DFT results

## VNi2Ge (space group P2_1/m)
BEEF-vdW results
remark: doubtful: it includes the strain energy of another functional's geometry
ΔEf: -0.21 eV/atom

## KNaCeCl6 (space group Cm)
PBEsol results
average distance from the Ce site to its 6 nearest neighbors: 2.608 Å

## Mn6O (space group P-31m), -2.25% uniaxial strain along [11-20]
LDA results
calculated bandgap: 0.00 eV

## TiSiSe (space group P4/nmm), on the lattice of ZrSiSe
r2SCAN results
remark: without LO-TO splitting
highest phonon wavenumber at q = 0 (without LO–TO splitting): 344 cm^-1